First-principles data

Cd2TiSiO6 (P4/mmm, No. 123) by DFT (PBE) -> density 6.224 g/cm³, mean distance to the nearest neighbour 1.985 Å, lattice constant a 5.255 Å, lattice constant c 3.833 Å, mean distance from the Cd site to its 12 nearest neighbours 2.656 Å
TaVC (P3m1) by DFT (PBE) -> density 10.77 g/cm³, mean distance to the nearest neighbour 2.106 Å, lattice constant a 3.028 Å, lattice constant c 23.69 Å, mean distance from the V site to its 3 nearest neighbours 2.060 Å
Co3Cu3Sn2 (R3m, No. 160) by DFT (LDA) -> density 9.039 g/cm³, mean distance to the nearest neighbour 2.408 Å, lattice constant a 3.926 Å, lattice constant c 24.97 Å, mean distance from the Cu site to its first shell of neighbours 2.585 Å
zirconium silicate (F-43m, No. 216), -0.5% biaxial strain in the (110) plane by DFT (PBEsol) -> density 2.181 g/cm³, mean distance to the nearest neighbour 1.678 Å, shortest distance from Zr to its first shell of neighbours 1.937 Å, longest distance from Zr to its first shell of neighbours 1.943 Å, strain normal to the (110) plane 0.666 %; vs experiment: unstrained ZrSiO4 (zircon, I41/amd): density 4.669 g/cm³ (298 K, X-ray diffraction)
TiPd2Cd (P4/mmm, No. 123) by DFT (PBEsol) -> density 9.617 g/cm³, mean distance to the nearest neighbour 2.705 Å, lattice constant a 3.131 Å, lattice constant c 6.572 Å, mean distance from the Cd site to its 10 nearest neighbours 2.926 Å
AuCu3In4 (P2/m, No. 10) by DFT (PBEsol) -> density 9.162 g/cm³, mean distance to the nearest neighbour 2.598 Å, lattice constant c 7.379 Å, β of the conventional cell 90.25 °, mean distance from the In site to its 6 nearest neighbours 2.727 Å
ordered Sn0.5Ge0.5 (P63/mmc, No. 194) by DFT (PBEsol) -> density 6.815 g/cm³, mean distance to the nearest neighbour 2.872 Å, lattice constant a 3.842 Å, lattice constant c 7.294 Å, shortest distance from Sn to another atom 2.872 Å
BaSr2Nb3O9 (P4/mmm, No. 123) by DFT (PBEsol) -> density 6.191 g/cm³, mean distance to the nearest neighbour 2.178 Å, lattice constant a 4.030 Å, lattice constant c 12.14 Å, mean distance from the Nb site to its 6 nearest neighbours 2.018 Å
LaVO3 (Pnma), spins alternating (010) planes by DFT (PBE) -> density 6.493 g/cm³, mean distance to the nearest neighbour 2.088 Å
Sr2ZrSnO6 (P4/mmm, No. 123) by DFT (r2SCAN) -> density 5.755 g/cm³, mean distance to the nearest neighbour 2.210 Å, lattice constant a 4.120 Å, lattice constant c 8.181 Å, mean distance from the Sr site to its 4 nearest neighbours 2.875 Å
HfZr3Si4 (Pm) by DFT (PBEsol) -> density 6.832 g/cm³, mean distance to the nearest neighbour 2.583 Å, lattice constant a 5.262 Å, lattice constant b 3.769 Å, lattice constant c 6.918 Å, β of the conventional cell 90.11 °
SmScIr4 (F-43m) by DFT (PBEsol) -> density 15.56 g/cm³, mean distance to the nearest neighbour 2.778 Å, lattice constant a 7.439 Å, mean distance from the Sm site to its 16 nearest neighbours 3.119 Å